Calculated properties

At the r2SCAN+U+rVV10 level, Ni4Re2O11 (P321) shows a bulk modulus of 47 GPa.
According to DFT (r2SCAN), Ti$_{14}$Na$_3$N$_{18}$ (#162) has a density of 4.60 g/cm³, an energy above competing phases of 13 meV/atom, a cohesive energy of 6.10 eV/atom and a states at Fermi level of 0.25 per eV per atom.
At the DFT (r2SCAN) level, the AgNb$_3$ (001) surface (#129) shows a work function of 4.25 eV.
At the DFT (r2SCAN) level, Ru$_4$Ta$_4$HfMg$_5$Na$_2$ (#99) shows a bulk modulus of 65 GPa.
At the r2SCAN+rVV10 level, Sc$_8$K$_2$S$_9$ (#194) shows a formation energy of -2.00 eV per atom.
According to DD-RSH-CAM with spin-orbit coupling, Ga$_2$Cu$_2$Li$_4$Cs$_4$Se$_5$S$_3$ (#5) has a computed band gap of 3.77 eV.
At the DFT (r2SCAN) level, CoNiTe$_4$ (#10) shows a volume of 22.8 Å³ per atom.
According to DFT (r2SCAN), Fe$_5$Mn$_3$TaHf$_3$ (#156) has a magnetic moment of 1.20 μB per atom.
At the DFT (r2SCAN) level, AgLu$_7$Ge$_4$O$_{20}$ (#2) shows a formation energy of -2.81 eV per atom.
According to DFT (r2SCAN), Bi$_3$Ca$_2$Ba$_6$AsSe$_2$ (#5) has a computed band gap of 1.23 eV.
According to r2SCAN+rVV10, the Bi$_2$O$_2$Te (112) surface (#139) has a surface energy of 0.60 J/m².
According to DFT (r2SCAN), interstitial H in Sc6Nb3C8 (P-31m) has a binding energy of one added H atom of 1.41 eV, a volume that one added H atom takes up of -1.8 Å³ and a change of the cell's net moment with one H atom added of -0.87 μB.
At the DFT (r2SCAN) level, AlLaO$_3$ (#140) shows a density of 6.52 g/cm³, an energy above competing phases of -69 meV/atom and a cohesive energy of 6.83 eV/atom. In the lab, AlLaO3 (perovskite, R-3c) shows a density of 6.532 g/cm³ (from unit-cell volume).
According to DFT (r2SCAN), Y$_4$SiTe$_3$ (#13) has a bulk modulus of 62 GPa.
According to DFT (r2SCAN), BePt$_5$Ta (#123) has a shear modulus of 100 GPa and a Young's modulus of 264 GPa.
According to DFT (PBEsol), the (101) surface of ThSiS4 (I41/a) has an ionization energy of 6.06 eV.
At the DFT (r2SCAN) level, DyTm2Ru2GaGe2 (Cmcm) shows a bulk modulus of 107 GPa.
At the r2SCAN+rVV10 level, MoSn$_5$Cd$_6$Cu$_{12}$Te$_{18}$Se$_5$Br (#1) (remark: the magnetic order is undecided) shows a largest atomic moment of 2.13 μB, a magnetisation of 0.03 T and a lead of parallel spins over the best other order of 0.0 meV per magnetic atom.
According to r2SCAN+rVV10, TlGa$_2$B$_3$O$_9$ (#165) has a volume of 9.4 Å³ per atom.
According to DFT (PBEsol), GaIn$_{12}$Ag$_5$Zr$_{30}$ (#97) has a shear modulus of 30 GPa and a Young's modulus of 82 GPa.
At the DFT (r2SCAN) level, TiIn$_2$ZnO$_6$ (#59) shows a magnetic moment of 0.00 μB per atom.
At the DFT (r2SCAN) level, Ta2WAu2C2 (R3m) shows a formation energy of -0.32 eV per atom.
At the r2SCAN+rVV10 level, MgZn2TeSe2 (P21) shows a density of 4.77 g/cm³ and a cohesive energy of 3.08 eV/atom.
At the DFT (r2SCAN) level, SnBeF$_6$ (#148) shows a hole self-trapping energy of 2.07 eV and a depth of the self-trapped hole's level of 5.29 eV.
According to r2SCANh, Sn$_4$TiO$_{10}$ (#2) has a computed band gap of 3.63 eV.
According to hybrid DFT (HSE06), K$_2$SbAsF$_{10}$ (#1) has a computed band gap of 4.99 eV.
According to DFT (r2SCAN), Zr$_3$ScC$_3$Cl$_2$ (#156) has a volume of 16.1 Å³ per atom.
At the DFT (r2SCAN) level, NaWO3 (Pm-3m) shows a magnetic moment of 0.00 μB per atom.
At the hybrid DFT (HSE06) level, CaMg4ZnN4 (P-31m) shows a computed least direct gap of 2.71 eV.
According to DFT (r2SCAN), the (001) surface of LaRhGe (P4/nmm) has a surface energy of 0.42 J/m².
According to DFT (r2SCAN), Zn2SnGe2O8 (C2/c) has a formation energy of -1.69 eV per atom.
According to DFT (r2SCAN), an isolated Cu impurity in Co$_3$Mn$_5$B$_{32}$ (#10) has a heat of solution of Cu of 1.74 eV, a heat of solution of Cu at saturation of 1.74 eV, a change of volume by one atom of Cu of 2.1 Å³ and an excess of the heat at saturation over that from the element of 0.00 eV.